According to transition-state theory on PBEsol with r2SCAN+rVV10's prefactor, a lone Ru adatom on the Mg-alloyed Cu(100) surface, with Mg in 25% of top-layer sites (remark: not checked against measurements; the adatom is metastable, as it's lower once it enters or rearranges the surface; the added element's arrangement is assumed) has a rate constant k_hop(25 °C) per path, easiest direction of 0.00088 s⁻¹, a rate constant k_hop(100 °C) per path, easiest direction of 1.3 s⁻¹, a rate constant k_hop(250 °C) per path, easiest direction of 5100 s⁻¹ and a rate constant k_hop(400 °C) per path, easiest direction of 510000 s⁻¹.
At the transition-state theory on RPBE with r2SCAN+rVV10's prefactor level, a lone Cu adatom on the W-alloyed Mo(110) surface, with W in 25% of top-layer sites (remark: not checked against measurements; the added element's arrangement is assumed) shows a rate constant k_hop(25 °C) per path, easiest direction of 2.9e+07 s⁻¹, a rate constant k_hop(100 °C) per path, easiest direction of 2.5e+08 s⁻¹, a rate constant k_hop(250 °C) per path, easiest direction of 2.8e+09 s⁻¹ and a rate constant k_hop(400 °C) per path, easiest direction of 1.1e+10 s⁻¹.
At the transition-state theory on RPBE with r2SCAN+rVV10's prefactor level, an isolated Cu adatom on a pseudomorphic Ir monolayer on Ru(0001) (remark: not checked against measurements; the added element's arrangement is assumed; only a scale, as the barrier is under 3 kT) shows a rate constant k_hop(250 °C) per path, easiest direction of 1.8e+11 s⁻¹ and a rate constant k_hop(400 °C) per path, easiest direction of 3.1e+11 s⁻¹.
At the transition-state theory on r2SCAN+rVV10 level, an Ir adatom on W(100) (remark: this method missed its lab check on barriers; the slab's magnetism may be an artefact) shows a rate constant k_hop(25 °C) per path, easiest direction of 4.9e-12 s⁻¹, a rate constant k_hop(100 °C) per path, easiest direction of 2.7e-07 s⁻¹, a rate constant k_hop(250 °C) per path, easiest direction of 0.069 s⁻¹ and a rate constant k_hop(400 °C) per path, easiest direction of 68 s⁻¹.